Simulation summary

r2SCAN+rVV10 predicts that Si2H6 adsorbed on α-cristobalite SiO2(101) with 2.4 × 10¹⁴ OSiMe3 and 2.4 × 10¹⁴ OH per cm² (coverage 0.61 × 10¹⁴ cm⁻², molecular state) (remark: one of several forms of this termination) has a shortest nonbonded Si···H distance between adsorbate Si and surface H of 2.83 Å, a largest change in Si-Si bond length on adsorption of 0.005 Å and a largest adsorption-induced change in Si-H bond length of 0.003 Å.
r2SCAN+rVV10 gives SiH3(NiPr2) on H-terminated Si0.5Ge0.5(100)-(2×1), with one H per dimer atom (coverage 0.82 × 10¹⁴ cm⁻², molecular state) (remark: one random arrangement of the alloy) a shortest nonbonded Si···H distance between adsorbate Si and surface H of 2.80 Å and a largest adsorption-induced change in Si-H bond length of -0.010 Å.